DFT results

Sn$_2$MoTi$_3$ (space group #65) / r²SCAN / states at the Fermi level per eV per atom of its element (Ti 3d) 0.81 / states at the Fermi level per eV per atom of its element (Mo 4d) 0.36 / states at the Fermi level per eV per atom of its element (Sn 5s) 0.030 / states at the Fermi level per eV per atom of its element (Sn 5p) 0.15
C$_9$H$_{11}$BO$_4$ (space group #2) / r2SCAN+rVV10 / volume 8.5 Å³/atom
PbLiClF$_2$ (space group #63) / r²SCAN / mean electron effective mass 1.10 m_e
Fe$_5$Mn$_5$Si$_2$C$_2$ (space group #63) / r²SCAN / states at the Fermi level 0.46 per eV per atom